First-principles data

Calculations on Pt migration by the vacancy mechanism in Ti2N (P42/mnm) (on Ti's site, paired with a vacancy of Ti) with r²SCAN yield a μ(Pt) at the transition state of 0.0 μ_B, a relaxation volume at the saddle point of -0.5 Å3, a shortest Pt–N separation in the transition-state geometry of 2.09 Å and a shortest Pt–Ti separation in the transition-state geometry of 2.66 Å.